DFT results

freestanding (110)-oriented cubic Fm-3m HfO$_{2}$ thin film with a thickness of 5 cation layers, adsorbate-free, no symmetry breaking allowed
functional: HSE06 on r2SCAN+rVV10 geometries
remark: not checked against measurements; keeps its phase only while its symmetry is held; the k-mesh can miss a band edge
ionisation energy (mean of both faces): 5.57 eV
electron affinity (mean of both faces): 1.36 eV
computed band gap (counting any surface states): 4.2 eV

alpha-quartz O$_{2}$Si, boron-boron pair (B$_{Si}$–B$_{Si}$), charge -1, spin 1/2, about C1 symmetry, nucleus: O with 1 B at 1.43 Å and 1 Si at 1.59 Å, 2.39 Å from the atom with the most spin
functional: PBEsol on HSE06 geometries
isotropic ¹⁷O hyperfine coupling a: -1.61 MHz
axial ¹⁷O hyperfine coupling b (A∥ = a + 2b): -15.9 MHz
quadrupole coupling eQVzz/h of ¹⁷O: -5.77 MHz
net spin on the atom (in its Voronoi cell): 0.095 electrons

non-crystalline Si$_{3}$N$_{4}$ with 4.3 surface NH$_{2}$ and 4.3 surface NH per square nanometer, reaction Mo(CO)6 → MoC6O6(NH2)* (in which the surface's Si-N bond parts, with what it took from the surface in brackets) at a full inhibitor layer of methanesulfonic acid (bound by MeSO3H + NH2* → CH3SO3* + NH3; 3.4 per nm²), less one molecule per cell,, supercell area 1.16 nm², p$_{gas}$ = 10 Pa
functional: transition-state theory on ωB97M-V//r2SCAN+rVV10
remark: not checked against measurements; its edge-sharing tetrahedra may be unusually reactive; one patch of a glass that a learned potential made; the slab has a lower form; with estimated vibrations
log10 of the rate constant of the reaction from the adsorbed state in s⁻¹ (250 °C): -9.1

dimerized Si$_{0.5}$Ge$_{0.5}$(100)-(2×1) with all dimer atoms singly capped by hydrogen, etch step (*Ge)2SiH2 → the surface without it + SiH2(g) (SiH2 leaving; once the site has reacted with 1 H2), 1.22 nm² slab cell, reaction at the Si with starting bonds of 1.49 and 1.49 Å to H and 2.38 and 2.38 Å to Ge, of which the 2.38 Å one is cleaved
functional: r2SCAN+rVV10
remark: this method missed its lab check on desorption; one random arrangement of the alloy
reaction energy (to the separated products): 4.42 eV

4-layer stack of MoSi2N4 in AbBcBbA BcCaCcB AbBcBbA BcCaCcB stacking, stacking sequence read from the bottom up, capital letters denote anions
functional: rev-vdW-DF2 with spin-orbit coupling
remark: not checked against measurements
mean electrostatic potential at layer 2's atoms minus layer 1's (from the bottom): 133.9 mV
mean electrostatic potential at layer 3's atoms minus layer 2's (from the bottom): -130.9 mV
mean electrostatic potential at layer 4's atoms minus layer 3's (from the bottom): 129.6 mV

amorphous Al2SiO5, reaction Al-O + HF → Al-F + H-O of one molecule with one Al-O bond, at one 1.7 Å bond picked for a low transition state and for a low product, with the attacked Al bonded to 4 O, and the leaving O to 2 Al at an angle of 126° to the bond
functional: r2SCAN+rVV10
remark: a learned potential made the glass; other bonds change too; the molecule falls apart with no barrier; the attacked bond doesn't fully break
zero-point correction to the reaction energy (from the free gas and the empty glass): 0.11 eV

gaseous YCl2(OH2), name: aquadichloroyttrium
functional: ωB97M-V//ωB97X-D3(BJ)
remark: not checked against measurements
adiabatic ionization energy: 5.63 eV

Mn on Zr's site in free-standing monolayer 1T-ZrSe2
functional: r2SCAN+rVV10
remark: such values missed their lab check
transition level above valence band (0/-1): 0.51 eV
transition level below conduction band (0/-1): 0.33 eV
transition level relative to the vacuum level (0/-1): -5.48 eV
transition level above valence band (-1/-2): 0.96 eV
transition level below conduction band (-1/-2): -0.12 eV
transition level relative to the vacuum level (-1/-2): -5.03 eV

Ni2TaAl (Fm-3m), (110) top surface, current along [1-10], single crystal with fully diffuse surfaces
functional: RPBE + a Boltzmann size-effect model
remark: not checked against measurements; its bulk resistivity comes from a calculation that missed its lab check; the lattice has imaginary phonons at 295 K in one or more functionals
thin-film resistivity at 295 K (5 nm thick): 78.3 μΩ cm
thin-film resistivity at 295 K (10 nm thick): 69.6 μΩ cm
thin-film resistivity at 295 K (20 nm thick): 65.6 μΩ cm

normal As–As bond in the vicinity of the In$_{0.5}$Ga$_{0.5}$As(001)/Al$_{2}$O$_{3}$ interface (In$_{0.5}$Ga$_{0.5}$As with As termination), 1.2 Å into the In0.5Ga0.5As from interface 2, the lower As-terminated (001) face of In0.5Ga0.5As against Al2O3, total charge 0, reaction: As-As + H2O → As-OH + H-As
functional: hybrid DFT (HSE06)
remark: one path at one site in one model; an end point may not be fully relaxed; the end is hardly a minimum; not checked against measurements
energy of the final state relative to the neutral site alone and H2O in the gas: 0.68 eV

diamond cubic Si (Fd-3m), Ti on Si's site, charge -1, spin 1/2, about D2d symmetry, nucleus: Si with 4 Si at 2.35 to 2.36 Å, 7.71 Å from the atom with the most spin, mean of 4 alike
functional: DD-PBE0 on HSE06 geometries
remark: sensitive to the k-mesh; the isotropic part lacks core polarization
isotropic ²⁹Si hyperfine coupling a: 0.77 MHz
axial ²⁹Si hyperfine coupling b (A∥ = a + 2b): 0.10 MHz

a-Al$_{2}$O$_{3}$ with an OH site density of 7.2 sites/nm², butyltrihydroxysilane adsorbed, 1.11 nm² of surface per supercell
functional: r2SCAN+rVV10
remark: not checked against measurements; one patch of a glass that a learned potential made; the slab has a lower form
molecular adsorption energy (negative if bound): -2.05 eV

Ta (Im$\bar{3}$m, cubic), (112)[$\bar{1}$$\bar{1}$1] shear at a constant hydrostatic pressure of 8 GPa, other stress components relaxed, stress and strain relative to the hydrostatic state
functional: DFT (r2SCAN)
lowest phonon frequency (over a small supercell's wavevectors without the translations, negative if imaginary, at 10.5% shear strain): 1.37 THz
lowest phonon frequency (over a small supercell's wavevectors without the translations, negative if imaginary, at 14% shear strain): 0.89 THz

amorphous mixed oxide of indium, gallium and zinc in the atomic proportions 2:2:1, O atom (bonded to 2 In, 1 Ga and 1 Zn at 1.94 to 2.24 Å) (the 3rd highest in coupling of 3 such), defect-free, melt-quenched sample 1
functional: HSE06 on r2SCAN geometries
remark: such values missed their lab check; a learned potential made the glass
quadrupole coupling C_Q of ¹⁷O: -1.09 MHz

Cu$_{2}$O(100) model of the Cu native oxide, with 5.6 bridging OH sites per nm², bis(ethylcyclopentadienyl)ruthenium adsorbed on a full inhibitor layer of aniline (bound by aniline + OH* → C6H6N* + H2O; 4.2 per nm²), 1.43 nm² of surface per supercell
functional: transition-state theory on HSE06-D3(BJ)//r2SCAN+rVV10
remark: not checked against measurements; with estimated vibrations
Arrhenius activation energy of molecular desorption (250 °C): 0.63 eV
log10 of the rate constant of molecular desorption in s⁻¹ (150 °C): 10.8
log10 of the rate constant of molecular desorption in s⁻¹ (250 °C): 12.2

2 QL α-In$_{2}$Se$_{3}$ film (octahedral sides out, tetrahedral sides in) sheared from AcBbA BcCaB to AcBbA CaAbC stacking order, biaxial strain ε = -2%, site order: bottom to top, uppercase = anion
functional: rev-vdW-DF2
remark: not checked against measurements; a layer's own planes slip at some shifts, so it may keep its form only by symmetry; sensitive to the choice of valence shells
energy of a shear domain wall (Frenkel-Kontorova model): 0.597 eV/nm
energy of a tensile domain wall (Frenkel-Kontorova model): 1.123 eV/nm
width of a tensile domain wall (Frenkel-Kontorova model): 6.82 nm

gaseous YF2, name: yttrium difluoride
functional: ωB97X-D3(BJ)
Y-F distance (center to ligand): 1.978 Å
F-Y-F angle: 117 degrees

Si$_{2}$W (I4/mmm, tetragonal), slip by 1/2[1$\bar{1}$1] on the (110) plane, interplanar spacing at the slip plane 2.29 Å, 2% biaxial compressive strain in the slip plane
functional: DFT (r2SCAN)
remark: not checked against measurements
unstable stacking fault energy (relaxed only along the normal): 2706 mJ/m²
fraction of the slip at the energy's maximum (relaxed only along the normal): 0.27
greatest restoring stress (relaxed only along the normal): 34.19 GPa

InP (F$\bar{4}$3m, cubic), H_i at the 90° P-core Shockley partial, Burgers vector 1/6⟨112⟩, line along ⟨110⟩, glide plane (111), core structure: glide set, with the double-period reconstruction, one defect per 16.7 Å of line
functional: DFT (r2SCAN)
remark: this method missed its lab check in Si; includes the potential of a charged line, which depends on the cell
binding energy to the dislocation (positive if they attract, Fermi level at mid-gap, charge -1 at the core and +1 in the bulk): 0.74 eV
binding energy to the dislocation (positive if they attract, charge +1): 0.29 eV
binding energy to the dislocation (positive if they attract, charge -1): 1.78 eV

gaseous Nb(NtBu)Cl⁻, quartet, anion of: (tert-butylimido)chloroniobium
functional: ωB97X-D3(BJ)
remark: a ground state's spin is unsure
Hirshfeld charge on the Nb atom: 0.06 e
Hirshfeld charge on the tert-butylimido ligand: -0.60 e
Hirshfeld charge on the Cl atom: -0.46 e
Hirshfeld spin population on the Nb atom: 2.94
Hirshfeld spin population on the tert-butylimido ligand: 0.01
Hirshfeld spin population on the Cl atom: 0.05

polar o-HfO$_{2}$ with 3.12% of the cations replaced by Ba and 1.56% of the O sites left vacant as compensation, (001) layer under equibiaxial strain of +2%, one Hf$_{31}$BaO$_{63}$ special quasi-random cell, domain-wall-free switching with interchange of spacer and polar sublayers
functional: HSE06 on r2SCAN+rVV10 geometries
computed band gap (at the transition state): 5.5 eV

low-density amorphous structure of InGaZnO$_{4}$ at 4.75 grams per cubic centimetre, O atom (bonded to 1 In and 3 Zn at 1.93 to 2.18 Å), defect-free, melt-quenched sample 1
functional: DFT (r2SCAN)
remark: such values missed their lab check; a learned potential made the glass
quadrupole coupling C_Q of ¹⁷O: 2.05 MHz
field-gradient asymmetry η: 0.80

Si2N2O (Cmc21), vacancy of O next to a vacancy of O, charge -1, spin 1/2, about Cs symmetry
functional: PBEsol on HSE06 geometries
net spin on all the N atoms: 0.27 electrons
net spin on all the O atoms: 0.03 electrons
net spin on all the Si atoms: 0.70 electrons

acetic acid adsorbed on fluorinated rutile SnO2(110), with 4.7 terminal F and 4.7 bridging F per nm², associative (non-dissociative) adsorption at 0.78 nm⁻²
functional: r2SCAN+rVV10
deformation energy of the surface: 0.94 eV
deformation energy of the adsorbate: 0.17 eV
interaction energy of the deformed adsorbate and surface: -2.08 eV
nonlocal dispersion term of the adsorption energy: -0.30 eV

SiF$_{2}$(OH)$_{2}$ + HF = SiF$_{3}$(OH)(H$_{2}$O) (aqueous)
functional: PBE0-D3(BJ)/SMD//B3LYP-D4 with no outer waters
remark: not checked against measurements, and ωB97M-V/SMD's mean absolute error on binding constants is 8.1 log units
log10 of the equilibrium constant at 25 °C: 0.6

dissociative attachment of a free electron to an isolated ReH molecule producing Re and H⁻
functional: ωB97M-V//ωB97X-D3(BJ)
remark: not checked against measurements
thermochemical threshold energy at 0 K: 1.34 eV

the reaction CH3C(CH2)C(CH3)CHO* + O* → CH3C(CH)C(CH3)CHO* + OH* on Ru(10-15)
functional: r2SCAN+rVV10//rev-vdW-DF2
remark: the same calculation in rev-vdW-DF2 missed its lab check
activation barrier from the separately adsorbed reactants: 2.01 eV

SiH3OCH3 adsorbed on Si-terminated TaSi2(10-12)
functional: detailed balance with unit sticking on rev-vdW-DF2
remark: this method missed its lab check on binding energies
log10 of the desorption rate constant in s⁻¹ (200 °C): 5.1
log10 of the desorption rate constant in s⁻¹ (300 °C): 7.2
log10 of the desorption rate constant in s⁻¹ (400 °C): 8.6

Ga substituting for Al at the 180° domain wall on (21$\bar{3}$0) in wurtzite AlN, IDB* with kinks 2.5 u.c. apart, migration step = shift of the existing kinks, q = 0, A$_{wall}$ = 82 Å² per defect
functional: HSE06 on r2SCAN+rVV10 geometries
remark: not checked against measurements
barrier for the wall to step through the defect (easier direction): 1.020 eV
barrier for the wall to step through the defect (harder direction): 1.021 eV
highest overall climb for the wall to pass the defect (easier direction): 1.119 eV
highest overall climb for the wall to pass the defect (harder direction): 1.120 eV
barrier for the same area of wall without the defect: 1.011 eV

gas-phase dissociative electron attachment e⁻ + Ir(hfac)(CO) → Ir(CO) + hfac⁻, hfac: hexafluoroacetylacetonato
functional: ωB97M-V//ωB97X-D3(BJ)
remark: not checked against measurements
thermochemical threshold energy at 0 K: -0.33 eV

gaseous Hf(MeCp)(NMe2)⁻, doublet, anion of: (dimethylamido)(methylcyclopentadienyl)hafnium
functional: ωB97X-D3(BJ)
Hirshfeld charge on the Hf atom: 0.05 e
Hirshfeld charge on the methylcyclopentadienyl ligand: -0.58 e
Hirshfeld charge on the dimethylamido ligand: -0.47 e
Hirshfeld spin population on the Hf atom: 0.78
Hirshfeld spin population on the methylcyclopentadienyl ligand: 0.22
Hirshfeld spin population on the dimethylamido ligand: 0.00

Cu in place of one Si atom 4.5 Å below the Si-terminated hexagonal MoSi2(10-11) surface
functional: r2SCAN+rVV10 on rescaled rev-vdW-DF2 geometries
remark: the same calculation in rev-vdW-DF2 missed its lab check on pure metals
substitution energy (Cu taken from solid Cu, Si returned to solid Si): 1.18 eV